Computed values

Formula; Symmetry; System; Functional; Remark; Result; lab value
YZnNS; R3̄m, #166; -; rVV10; without LO-TO splitting; highest zone-center phonon 414 cm⁻¹; -
Mg2CoAl3; P63/mmc; -; r2SCAN meta-GGA; -; "density 3.261 g/cm³; mean distance to the nearest neighbour 2.645 Å; lattice constant a 5.227 Å; lattice constant c 8.112 Å; mean distance from the Co site to its 6 nearest neighbours 2.506 Å"; -
Br₂ICl; C2/m, #12; +3% (001) biaxial strain; r2SCAN+D3(BJ); doubtful: it relaxed to a cell whose proportions differ from the given one's by over 8%; lowest optical phonon at the zone centre (negative if imaginary) 16.77 cm⁻¹; -
AgCuHgSiTe4; I-4; -; r2SCAN meta-GGA; -; "density 6.360 g/cm³; mean distance to the nearest neighbour 2.621 Å; lattice constant a 6.278 Å; lattice constant c 12.06 Å; mean distance from the Si site to its 4 nearest neighbours 2.551 Å"; -
InAl₄AsPSb₃; Cm, #8; -; HSE06 hybrid DFT; -; computed band gap 1.41 eV; -
SrPbF6; R-3; -; PBEsol+D3(BJ); doubtful; hole mass (harmonic mean over directions) 5.199 m_e; -
Ba₄SeS₃I₄; C2, #5; -; DFT (PBEsol); -; formation energy -1.73 eV per atom; -
SrPb5S6; C2/m; -; PET-OMat-S (machine-learned potential); -; lowest optical phonon at the zone centre (negative if imaginary) 43.87 cm⁻¹; -
Sc2GeTe; P63/mmc; +1.2% uniaxial strain along [11-20]; MACE-MPA-0 (machine-learned potential); -; "energy relative to the unstrained cell 0.945 meV/atom; uniaxial stress, positive in tension 1.079 GPa"; -
V₃Al; P4/mmm, #123; -; WC; -; "density of states within about 0.2 eV of the Fermi level 0.736 states/eV per atom; mean Fermi velocity 2.795 10⁵ m/s"; -
ScZn2; P6/mmm; -; DFT (PBEsol); -; "elastic constant C13 52.09 GPa; elastic constant C33 113.9 GPa; elastic constant C44 53.05 GPa; Drude plasma energy (mean over directions) 5.652 eV; Drude plasma energy (in the basal plane) 4.907 eV; Drude plasma energy (along c) 6.904 eV"; -
GeIBr₂; C2/m, #12; pressurized to 4 GPa; HSE06+D3; -; "lattice constant a 6.545 Å; lattice constant b 10.91 Å; lattice constant c 7.291 Å; density 4.879 g/cm³; mean distance to the nearest neighbour 2.324 Å; shortest distance from I to its first shell of neighbours 2.463 Å"; -
ZnLaYAl; F4̄3m, #216; -; DFT (PBEsol); -; bulk modulus 59 GPa; -
NbRh3Ga2; P4/mmm; -; PET-OMat-S (machine-learned potential); -; "elastic constant C44 96.99 GPa; Poisson's ratio (Hill average) 0.304; longitudinal speed of sound in a polycrystal 5.527 km/s; transverse speed of sound in a polycrystal 2.936 km/s; elastic Debye temperature 399.4 K"; -
Sr2Cu2CdO2S2; I4/mmm; -; MS2; doubtful: it includes the strain energy of another functional's geometry; formation energy -1.34 eV per atom; -
FeSi-type PdAl; -; +2% (001) biaxial strain; HSE06 hybrid DFT; -; volume 14.7 Å³ per atom; -
B₇P₂Bi₃Sb₂; R3m, #160; pressurized to 5 GPa; r2SCAN meta-GGA; -; "lattice constant a 3.596 Å; lattice constant c 61.90 Å; density 7.242 g/cm³; mean distance to the nearest neighbour 2.130 Å; shortest distance from Bi to its first shell of neighbours 2.251 Å; longest distance from Bi to its first shell of neighbours 2.356 Å"; -
ZnGe₂O₅; C2/c, #15; -; DFT (PBEsol); -; formation energy -1.63 eV per atom; -
YLiAu4; R3m; on the lattice of YPdAu4; HSE06 hybrid DFT; -; computed band gap 0.00 eV; -
BeMg3TeS3; R3m; -; GAM; -; formation energy -0.66 eV per atom; -
AlN; Fm-3m; -1.5% biaxial strain in the (111) plane, other dimensions held; vdW-DF-C09; -; computed band gap 4.60 eV; unstrained AlN (hexagonal, P63mc): band gap 6.28 eV (0 K)
ZnHfO3; R-3; -; r2SCAN+D3(BJ); without LO-TO splitting; highest zone-center phonon 677 cm⁻¹; -
HfPt₃S₈; P3̄m1, #164; -3% (0001) biaxial strain; MACE-MPA-0+D3(BJ) (machine-learned potential); -; "energy relative to the unstrained cell 21.91 meV/atom; mean in-plane stress, positive in tension -5.995 GPa"; -
Cs₂SrSnTe₄; I4̄2m, #121; lattice fixed to that of Rb₂SrSnTe₄; DFT (PBEsol); -; lowest optical phonon at the zone centre (negative if imaginary) 37.38 cm⁻¹; -
MgCd3S4; P3m1; -; HISS; -; computed band gap 3.05 eV; -
half-Heusler MnCoTe; -; uniaxial strain ε = -1.5% along [111]; rMS-RPBEl; -; volume 16.4 Å³ per atom; -
VNbCN; I4₁md, #109; -; DFT (PBEsol); -; formation energy -0.84 eV per atom; -
SrCu₄P₂; R3̄m, #166; -; HSE06 hybrid DFT; -; volume 16.0 Å³ per atom; -
GaAl₃As₃Sb; R3m, #160; -; r2SCAN meta-GGA; -; computed smallest direct gap 0.989 eV; -
TlIn₄Cl₂Br₃; C2/m, #12; -; DFT (PBEsol); doubtful; hole mass (harmonic mean over directions) 0.271 m_e; -
Pt₅Ge; C2/m, #12; -; HSE06 hybrid DFT; -; volume 15.2 Å³ per atom; -
CaZn₃S₂Se₂; R3m, #160; -; DFT-LDA; -; formation energy -0.98 eV per atom; -